First-principles data

slab model of the orthorhombic Pca21 Hf$_{0.5}$Zr$_{0.5}$O$_2$ (011) surface (free-standing, 8 cation layers), polar axis c, Hf and Zr in alternate planes, at +3% biaxial strain, bare, faces named by its polarization as cut
functional: r2SCAN+rVV10
remark: not checked against measurements; the film left that phase as it relaxed, and what it became depends on the search
spacing between cation layers 1 and 2 (counted from the polarization's positive face): 1.033 Å
spacing between cation layers 2 and 3 (counted from the polarization's positive face): 2.529 Å
spacing between cation layers 3 and 4 (counted from the polarization's positive face): 1.165 Å
spacing between cation layers 4 and 5 (counted from the polarization's positive face): 2.447 Å
spacing between cation layers 5 and 6 (counted from the polarization's positive face): 1.165 Å
spacing between cation layers 6 and 7 (counted from the polarization's positive face): 2.531 Å

substrate-free ZrO$_2$ film 8 cation layers thick, cut parallel to the (-101) plane of the monoclinic P21/c crystal, H$_2$O coverage of 4 per 35 Å² on each side
functional: r2SCAN+rVV10
remark: not checked against measurements
spacing between cation layers 1 and 2 (counted from the surface, mean of both faces): 1.906 Å
spacing between cation layers 2 and 3 (counted from the surface, mean of both faces): 2.010 Å
spacing between cation layers 3 and 4 (counted from the surface, mean of both faces): 1.989 Å
spacing between cation layers 4 and 5 (counted from the surface, mean of both faces): 1.979 Å

substrate-free HfO$_2$ film 6 cation layers thick, cut parallel to the (001) plane of the monoclinic P21/c crystal, H$_2$O coverage of 3 per 26 Å² on each side
functional: r2SCAN+rVV10
remark: not checked against measurements
spacing between cation layers 1 and 2 (counted from the surface, mean of both faces): 2.612 Å
spacing between cation layers 2 and 3 (counted from the surface, mean of both faces): 2.592 Å
spacing between cation layers 3 and 4 (counted from the surface, mean of both faces): 2.595 Å

free-standing α-Al$_2$O$_3$(0001) thin film (corundum, R-3c, 8 cation layers), reference cell for hkl: 4.8 × 4.8 × 13.0 Å, adsorbate loading per face: 2 HF per 20 Å²
functional: r2SCAN+rVV10
remark: not checked against measurements; sensitive to the arrangement of H
spacing between cation layers 1 and 2 (counted from the face with the higher vacuum level): 2.060 Å
spacing between cation layers 2 and 3 (counted from the face with the higher vacuum level): 2.227 Å
spacing between cation layers 3 and 4 (counted from the face with the higher vacuum level): 2.153 Å
spacing between cation layers 4 and 5 (counted from the face with the higher vacuum level): 2.159 Å
spacing between cation layers 5 and 6 (counted from the face with the higher vacuum level): 2.153 Å
spacing between cation layers 6 and 7 (counted from the face with the higher vacuum level): 2.228 Å

a free-standing (0001) film of 3 cation layers cut from wurtzite (P63mc) AlN, 2×2 cell, with 1 × (N³⁻ added on the positive face and N³⁻ taken off on the negative face) per 33 Å² cell
functional: r2SCAN+rVV10
remark: not checked against measurements
spacing between cation layers 1 and 2 (counted from the polarization's positive face): 2.473 Å
spacing between cation layers 2 and 3 (counted from the polarization's positive face): 2.450 Å

freestanding rutile-type GeO$_2$ (P42/mnm) nanosheet with (110) faces and a thickness of 4 cation layers, both faces substituted, each with 2 × (NH instead of O) per 36 Å², 2×1 cell
functional: r2SCAN+rVV10
remark: not checked against measurements
spacing between cation layers 1 and 2 (counted from the surface, mean of both faces): 3.115 Å
spacing between cation layers 2 and 3 (counted from the surface, mean of both faces): 3.129 Å

freestanding (001)-oriented brookite (Pbca) TiO$_2$ film 6 cation layers thick, indexing cell: 9.2 × 5.4 × 5.1 Å, in-plane lattice: relaxed, reference area: as cut, surfaces: bare
functional: r2SCAN+rVV10
remark: not checked against measurements
spacing between cation layers 1 and 2 (counted from the surface, mean of both faces): 2.789 Å
spacing between cation layers 2 and 3 (counted from the surface, mean of both faces): 2.534 Å
spacing between cation layers 3 and 4 (counted from the surface, mean of both faces): 2.540 Å

freestanding rutile-type SnO$_2$ (P42/mnm) nanosheet with (110) faces and a thickness of 4 cation layers, 2×1 surface unit cell, area 43 Å², NH$_3$ adsorbed on both sides, 1 on each
functional: r2SCAN+rVV10
remark: not checked against measurements
spacing between cation layers 1 and 2 (counted from the surface, mean of both faces): 3.388 Å
spacing between cation layers 2 and 3 (counted from the surface, mean of both faces): 3.358 Å

wurtzite ZnO (10-10) slab model (space group P63mc, 6 cation layers, no substrate), 2×1 cell, with 1 × (O replaced by 2 Cl) on each face per 34 Å² cell
functional: r2SCAN+rVV10
remark: not checked against measurements
spacing between cation layers 1 and 2 (counted from the surface, mean of both faces): 2.834 Å
spacing between cation layers 2 and 3 (counted from the surface, mean of both faces): 2.800 Å
spacing between cation layers 3 and 4 (counted from the surface, mean of both faces): 2.801 Å